First-principles data

With ωB97M-V/SMD//B3LYP-D4 with no outer waters, we obtain for the [Zr(C₄H₄O₅)(H₂O)₅]²⁺ complex in water (distorted capped trigonal prismatic, singlet, ligand bound by 1 alcohol O and 1 carboxyl O, protonated at carboxyl O; ligand, in any protonation state: L-malate) a Wiberg bond order from Zr to the ligand's alcohol O of 0.91, a WBI of the Zr–O bond to the ligand's carboxyl group of 0.57, a lowest Zr–OH2 Wiberg bond index of 0.36 and a maximum Zr–OH₂ Wiberg bond index of 0.43.